Calculated properties

| crystal | space group | method | result |
|---|---|---|---|
| Am₃O₄Br | Cmcm | r2SCAN shifted to the HSE06 gap | calculated excess of the optical onset over the energy gap 0.03 eV; direct absorption onset at α = 10 μm⁻¹ 2.66 eV; direct absorption coefficient at 589 nm 0.00 per μm; photovoltaic efficiency limit of a 0.5 μm film from direct optical transitions 10.2 % |
| Pt₄Pd₅V₂ | P2/m | DFT (r2SCAN) | mean atoms-in-molecules (AIM) basin volume for V 9.0 Å³; mean atoms-in-molecules (AIM) basin volume for Pd 15.4 Å³; mean atoms-in-molecules (AIM) basin volume for Pt 17.6 Å³ |
| PuU₃N₄ | Cmmm | DFT (r2SCAN) | volume 15 Å3/atom |
| IrRh₂V | Cmcm | DFT (r2SCAN) | plasma frequency 4.98 eV; rms band velocity at the Fermi level 5.20 ×10⁵ m/s; λ × ρ0 10.7 ×10⁻¹⁶ Ω m²; lowest plasma frequency ωp 4.81 eV; largest principal value of ωp 5.29 eV; ρ0λ along the best axis 9.13 ×10⁻¹⁶ Ω m² |